First-principles data

| formula | symmetry | method | shear elastic modulus [GPa] | elastic modulus [GPa] |
|---|---|---|---|---|
| cubic Hf3PSe3 | I4_132, #214 | r²SCAN+rVV10 | 62 | 149 |
| monoclinic In7Cu16SbO32 | C2, #5 | DFT-r2SCAN | 64 | 170 |
| orthorhombic ScCuBaTe3 | Cmcm, #63 | r²SCAN+rVV10 | 26 | 65 |
| monoclinic GdO2H2Cl | P2_1/m, #11 | DFT-r2SCAN | 27 | 69 |
| orthorhombic W13Ti3 | Amm2, #38 | DFT-r2SCAN | 120 | 313 |
| monoclinic PdHfGe | P2_1/m, #11 | DFT-r2SCAN | 83 | 213 |
| cubic Sn3Zr12CuO32 | I-43m, #217 | DFT-r2SCAN | 47 | 131 |
| Ba3Sn2O7 | I4/mmm | r²SCAN+rVV10 | 70 | 178 |
| trigonal Ga4Rb2O7 | P-31m, #162 | DFT-r2SCAN | 75 | 191 |
| InGa7Ti8F48 | P-1 | r²SCAN+U | 29 | 65 |
| monoclinic Y2Na2B2TeO10 | P2_1/c, #14 | r²SCAN+rVV10 | 47 | 123 |
| trigonal Bi3Pt2Te | P-3m1, #164 | r²SCAN+D4 | 21 | 55 |
| hexagonal Er3Si5 | P-62m, #189 | DFT-r2SCAN | 70 | 165 |
| monoclinic Ba2GeAs2 | P2_1/c, #14 | r²SCAN+rVV10 | 24 | 61 |
| cubic BeRu2Ta | Fm-3m, #225 | DFT-r2SCAN | 85 | 229 |
| calcite-type TiBO3 | - | r²SCAN+rVV10 | 79 | 209 |
| tetragonal Al7MgBa2 | P-4m2, #115 | r²SCAN+rVV10 | 40 | 95 |
| Y5Ir3 | P4/ncc | DFT-r2SCAN | 30 | 81 |
| rhombohedral PrSr7Ba24O32 | R3m, #160 | DFT-r2SCAN | 35 | 91 |
| cubic ordered Mg0.75Zn0.25Te | P-43m, #215 | r²SCAN+rVV10 | 15 | 40 |
| Ti2N | P4/nmm | DFT-r2SCAN | 118 | 296 |
| Nd(OH)2Br | P21/m | DFT-r2SCAN | 28 | 73 |
| monoclinic CrNi2Se4 | Cm, #8 | DFT-r2SCAN | 34 | 89 |
| Ti3Zn2O | P4132 | DFT-r2SCAN | 101 | 248 |